Q: What does r2SCAN give for MnFe14Rh (Cmmm)?
A: The elastic shear modulus is 75 GPa and the E is 197 GPa.

Task: estimate the r2SCAN result for TaPt3 (Pmmn).
Answer: elastic shear modulus 97 GPa and E 261 GPa

Q: What does r2SCAN+U give for Fe2Ge3O8 (P4_32_12)?
A: The elastic shear modulus is 44 GPa and the E is 121 GPa.

Q: What does r2SCAN give for YAg (Pm-3m)?
A: The elastic shear modulus is 31 GPa and the E is 80 GPa.